Computed values

SCAN run on Zr2HfS6 (No. 164), (10-10) slab, 8.1 Å film finished: electron affinity = 5.21 eV
DFT-PBEsol run on rutile GeO2 (No. 136), (110) slab, 9.5 Å film finished: electron affinity = 6.56 eV
DFT (LDA) run on PbCdO2 (No. 99), two-dimensional (2D) nanosheet, 2 layers (remark: doubtful) finished: electron affinity = 2.54 eV
MS2 run on AlInSb2 (No. 160), (11-20) slab, 4.5 Å film finished: electron affinity = 3.71 eV
DFT-PBEsol run on w-BN (No. 186), (10-10) slab, 11.1 Å film finished: electron affinity = 2.73 eV [experimental value: BN (cubic, F-43m): electron affinity = -0.3 eV]
DFT-r2SCAN run on AlCl3, neutral vacancy on the Cl sublattice in a sheet, 32-atom cell finished: electron affinity = 3.38 eV
DFT-PBE run on HfSiO4 (Cmmm), (010) surface, 13.0 Å film finished: electron affinity = 5.87 eV
DFT-r2SCAN run on WSTe (R3m), sheet, 2 layers (remark: doubtful) finished: electron affinity = 5.70 eV
HSE06@PBE run on Mg4I3Br5, S dopant on an I site (site 2 of 3) in a sheet, 16.7% S finished: electron affinity = 5.53 eV
PBE+D3(BJ) run on ZrHf2S4Se2 (No. 12), two-dimensional (2D) nanosheet, 2 layers finished: electron affinity = 5.20 eV
HSEsol run on MoSeTe (No. 186), two-dimensional (2D) nanosheet, 1 layer (remark: doubtful) finished: electron affinity = 4.10 eV
HSE06@PBE run on Li3N (P6/mmm), (10-10) surface, 15.6 Å film finished: electron affinity = 1.74 eV
PBE+D3 run on Na2BrCl (No. 123), (110) slab, 8.7 Å film finished: electron affinity = 2.01 eV
PBE+D3(BJ) run on HgK2O2 (No. 139), (100) slab, 5.8 Å film finished: electron affinity = 2.55 eV
DFT-PBEsol run on GaTaC2 (R3m), (11-20) surface, 6.9 Å film finished: electron affinity = 3.64 eV
DFT-PBEsol run on MgNiF4 (Cmmm), (100) surface, 9.9 Å film finished: electron affinity = 6.91 eV
DFT-r2SCAN run on HfGeO4 (Cmmm), (100) surface, 12.9 Å film finished: electron affinity = 6.49 eV
DFT (LDA) run on Ga2SeS (No. 164), two-dimensional (2D) nanosheet, 1 layer (remark: doubtful) finished: electron affinity = 3.82 eV
DFT-PBE run on cubic HgTe (No. 216), (110) slab, 14.1 Å film finished: electron affinity = 4.66 eV [experimental value: HgTe (F-43m): electron affinity = 5.5 eV]
rev-vdW-DF2 run on wurtzite AlAs, (10-10) slab, 3.5 Å film finished: electron affinity = 3.20 eV [experimental value: AlAs (F-43m): electron affinity = 3.5 eV (300 K)]
HSE06@PBE run on Al2CO (P-6m2), (11-20) surface, 3.5 Å film finished: electron affinity = 2.99 eV
DFT (LDA) run on γ-GaSe, two-dimensional (2D) nanosheet, 1 layer finished: electron affinity = 3.87 eV [experimental value: GaSe (phase not stated): electron affinity = 3.35 eV]
DFT-PBEsol run on AlGa2As2Sb (No. 44), (010) slab, 4.1 Å film finished: electron affinity = 3.93 eV
HSE03 run on TiZrO4 (No. 119), (100) slab, 7.8 Å film finished: electron affinity = 3.47 eV
HSE06@PBE run on Mo2SSe3 (No. 8), two-dimensional (2D) nanosheet, 3 layers (remark: doubtful) finished: electron affinity = 3.43 eV
HSE06@PBE run on LiF, slab cut parallel to the (001) plane, about 10 Å thick finished: electron affinity = 0.71 eV
rSCAN run on Al3PN2 (No. 36), (110) slab, 15.1 Å film finished: electron affinity = 3.15 eV
HSE06@PBE run on Hf2ZrSe6, sheet finished: electron affinity = 4.65 eV
HSE06@PBE run on WSeTe (P-3m1), sheet, 1 layer (remark: doubtful) finished: electron affinity = 3.57 eV
HSEsol run on BiSbSTe2, sheet (remark: doubtful) finished: electron affinity = 4.01 eV
HSE06@PBE run on Al2GaInP4 (No. 8), (010) slab, 7.9 Å film finished: electron affinity = 3.85 eV
PBE+D3 run on CdPbS2 (No. 166), (11-20) slab, 6.0 Å film finished: electron affinity = 4.06 eV